formula; space group; case; functional; result
Pd2Pt3Cu2; C2/m; -; r2SCAN; average imaginary part of the interband relative permittivity (800–2500 nm) 74
Ti6CS2; C2/m; -; r2SCAN; "elastic stiffness C44 116 GPa; elastic stiffness C55 99.7 GPa; elastic stiffness C66 120 GPa; elastic stiffness C15 7.1 GPa; elastic stiffness C25 1.2 GPa; elastic stiffness C35 -8.0 GPa"
Cr2MgMn4O12; C2, #5; -; r2SCAN+U+rVV10; "m*e (∥ layers) 3.0 m_e; density-of-states mass of conduction electrons 3.8 m_e; CB effective density of states at 300 K 1.9e+20 cm^-3; splitting between the lowest CB and the next like-spin CB 0.00 eV; ΔE from CBM to opposite-spin CBM 0.86 eV; effective mass of a hole (m*h) 6.3 m_e"
K2CdI2F2; I4/mmm; -; r2SCAN+rVV10; electron effective mass m* 0.45 m_e
haradaite (O7Si2SrV); -; -; HSE06; maximum magnitude of the atomic-sphere moment μ(V) 0.71 μ_B
Al3Pd3PtSi; R3, #146; -; r2SCAN; "average Bader volume per Pd atom 19.6 Å3; average Bader volume per Pt atom 25.0 Å3; average Bader volume per Al atom 5.9 Å3; average Bader volume per Si atom 12.6 Å3"
Sn4Ti7; R-3m, #166; 119Sn Mössbauer effect; r2SCAN; mean IS (vs. CaSnO3 or SnO2) 1.71 mm/s
C11H12N2S; P-1; -; r2SCAN+rVV10; V/N 9.1 Å^3/atom
Na2Ni(C5O5)2·6H2O; P-1; -; r2SCAN+U+rVV10; heat of formation -1.01 eV atom⁻¹
CaFe4O16P4; P-1, #2; -; r2SCAN+U; "Bader partial charge averaged over Ca sites 1.65 e; Bader partial charge averaged over Fe sites 1.76 e; Bader partial charge averaged over P sites 3.89 e; Bader partial charge averaged over O sites -1.52 e"
Ta2Nb3Mo; Cmmm; -; r2SCAN; "plasma frequency ωp 6.69 eV; rms Fermi velocity ⟨v_F²⟩^(1/2) 5.09 ×10⁵ m/s; figure of merit ρ0λ 6.07 ×10⁻¹⁶ Ω m²; minimum plasma frequency 6.20 eV; maximum plasma frequency 7.59 eV; resistivity scaling figure of merit ρλ for the best axis 4.84 ×10⁻¹⁶ Ω m²"
BFO3Pb2; P6_3/m, #176; -; r2SCAN + SOC; "valence-band spin splitting Δv 0.00 meV; linear-in-k valence-band spin-splitting parameter 0.00 eV Å; conduction band spin-splitting energy 0.00 meV; conduction-band spin-splitting coefficient α 0.00 eV Å"
Eu3O6Pa; R-3, #148; -; r2SCAN; net spin moment 2.00 μB/atom
C8H8Br2F2; P2_1/c, #14; -; r2SCAN+rVV10; elastic stiffness C46 -0.6 GPa
P3N3Br3F3; Cmc21; -; r2SCAN+rVV10; "hole effective mass along the c axis 3.1 m_e; mh* (∥ b) 16 m_e; mh* (∥ a) 33 m_e"
CrRu3; Pmm2; -; r2SCAN; "minimum Cr–Ru interatomic distance 2.62 Å; shortest Ru–Ru distance 2.62 Å"
CsK2Sb2Br9; P-3m1; -; r2SCAN+rVV10; "formation energy relative to the convex hull 32 meV per atom; energy of cohesion 2.80 eV atom⁻¹; mass density 3.91 g/cc; formation energy per atom including spin-orbit coupling -1.254 eV atom⁻¹"
C12H20N2O5; P-1; -; r2SCAN+rVV10 shifted to the HSE06 gap; "index of refraction at 589 nm along a principal axis tilted 47° from a 1.64; 589 nm refractive index along an indicatrix axis inclined at 14° to b 1.73; index of refraction at 589 nm along a principal axis tilted 44° from a 2.51"
AlB4Hf; P6/mmm, #191; -; r2SCAN; "Hf 5d projected DOS at the Fermi level (states/eV per Hf atom) 0.61; Al 3p projected DOS at the Fermi level (states/eV per Al atom) 0.037; B 2p projected DOS at the Fermi level (states/eV per B atom) 0.10"
PbMo3O6(PO4)2; P21/m; -; r2SCAN+U; heat of formation -2.13 eV atom⁻¹
HfMnRuTa; P4mm, #99; -; r2SCAN; "average Bader volume per Hf atom 13.2 Å3; average Bader volume per Ta atom 14.3 Å3; average Bader volume per Mn atom 15.1 Å3; average Bader volume per Ru atom 19.4 Å3"
Fe9Sc2Y; R-3m, #166; -; r2SCAN; net spin moment 1.58 μB/atom
BrCs2I; R-3m, #166; -; r2SCAN+rVV10; "modulus of the iodine nuclear quadrupole coupling e²Qq/h 27.7 MHz; frequency of the uppermost I NQR line 8.31 MHz; main component Vzz of the EFG tensor at Br -0.84 ×10²¹ V/m²; η of the EFG at Br 0.00; modulus of the bromine nuclear quadrupole coupling e²Qq/h 6.25 MHz; frequency of the uppermost Br NQR line 3.12 MHz"
Cu2F8KSr; I-4, #82; -; r2SCAN; "saturation magnetization 0.071 T; spin polarisation P(EF) -86 %"